DFT results

NiPdZn2 (space group #47), +3.6% shear deformation between [100] and [001]
functional: PET-OMat-S (machine-learned potential)
total energy per atom referenced to zero strain: 3.315 meV atom⁻¹
tangential stress: 2.186 GPa

Co7Fe8Ni (space group #123), -3% isotropic strain within the (001) plane
functional: PET-OMat-S (machine-learned potential)
total energy per atom referenced to zero strain: 6.561 meV atom⁻¹
mean in-plane stress σ∥ (positive = tensile): -2.872 GPa

L10 VIr (space group P4/mmm), +0.75% biaxial strain in the (001) plane
functional: PET-OMat-S (machine-learned potential)
total energy per atom referenced to zero strain: 1.765 meV atom⁻¹
mean in-plane stress σ∥ (positive = tensile): 2.749 GPa

Hf3S6Se2Sn, 2D slab, +1.5% equibiaxial in-plane strain
functional: r²SCAN+rVV10
total energy per atom referenced to zero strain: 4.974 meV atom⁻¹
mean normal membrane stress (tension positive): 1.332 N/m

ClHNa2 (space group #166), -1% isotropic strain within the (10-10) plane
functional: PET-OMat-S+D3(BJ) (machine-learned potential)
total energy per atom referenced to zero strain: 0.569 meV atom⁻¹
mean in-plane stress σ∥ (positive = tensile): -0.515 GPa

wurtzite AlN (space group #186), +1.2% shear deformation between [0001] and [1-100]
functional: MEAM (force field)
total energy per atom referenced to zero strain: 0.324 meV atom⁻¹
tangential stress: 0.831 GPa

CuO3Sr2 (space group #71), -1.6% isotropic strain within the (001) plane
functional: PET-OMat-S (machine-learned potential)
total energy per atom referenced to zero strain: 4.239 meV atom⁻¹
mean in-plane stress σ∥ (positive = tensile): -2.968 GPa

Ge4N8SiSn (space group #6), under uniaxial strain of -2.4% in the [100] direction
functional: GGA-PBEsol
total energy per atom referenced to zero strain: 3.603 meV atom⁻¹
uniaxial normal stress (compression negative): -3.642 GPa

Ag2InGaTe4 (space group Ama2), +1% biaxial strain in the (001) plane
functional: PET-OMAD-S (machine-learned potential)
total energy per atom referenced to zero strain: 0.730 meV atom⁻¹
mean in-plane stress σ∥ (positive = tensile): 0.366 GPa

B2 ClCs, under biaxial strain of +1.5% in the (111) plane, other dimensions fixed
functional: PET-MAD-S 1.6 (machine-learned potential)
total energy per atom referenced to zero strain: 2.809 meV atom⁻¹
mean in-plane stress σ∥ (positive = tensile): 0.674 GPa

AlLa2PtSn2 (space group #44), under biaxial strain of +2.4% in the (001) plane, other dimensions fixed
functional: SevenNet-l3i5 (machine-learned potential)
total energy per atom referenced to zero strain: 13.01 meV atom⁻¹
mean in-plane stress σ∥ (positive = tensile): 3.079 GPa

Mo2S2SeTe (space group P3m1), -3% biaxial strain in the (0001) plane, other dimensions held
functional: rev-vdW-DF2
total energy per atom referenced to zero strain: 27.93 meV atom⁻¹
mean in-plane stress σ∥ (positive = tensile): -7.725 GPa

CoNiRuSi6 (space group #156), +1.8% shear deformation between [1-100] and [11-20]
functional: PET-OMat-S (machine-learned potential)
total energy per atom referenced to zero strain: 0.512 meV atom⁻¹
tangential stress: 0.679 GPa

Li2Pt5Zn5 (space group Cmm2), -1.5% biaxial strain in the (001) plane, other dimensions held
functional: PET-MAD-S 1.6 (machine-learned potential)
total energy per atom referenced to zero strain: 6.051 meV atom⁻¹
mean in-plane stress σ∥ (positive = tensile): -4.001 GPa

CdS5Sn4 (space group #139), +0.75% isotropic strain within the (001) plane
functional: MACE-MPA-0 (machine-learned potential)
total energy per atom referenced to zero strain: 0.818 meV atom⁻¹
mean in-plane stress σ∥ (positive = tensile): 0.670 GPa

WSeTe, sheet, +3% uniaxial strain along a shortest lattice vector
functional: PET-OMat-S (machine-learned potential)
total energy per atom referenced to zero strain: 7.021 meV atom⁻¹
σ2D (uniaxial, tensile positive): 2.070 N/m